PBE0 predicts that Ba2HgTe2F2 (P-4m2, no. 115) has an elastic constant C33 of 45.90 GPa, an elastic constant C44 of 23.67 GPa, a Poisson's ratio (Hill average) of 0.290, a longitudinal speed of sound in a polycrystal of 3.236 km/s, a transverse speed of sound in a polycrystal of 1.758 km/s and an elastic Debye temperature of 191.2 K.
DFT-PBEsol predicts that Li2ScAlO4 (I-42m, no. 121) has an elastic constant C33 of 77.48 GPa, an elastic constant C44 of 67.19 GPa, a Poisson's ratio (Hill average) of 0.305, a longitudinal speed of sound in a polycrystal of 7.113 km/s, a transverse speed of sound in a polycrystal of 3.765 km/s and an elastic Debye temperature of 565.0 K.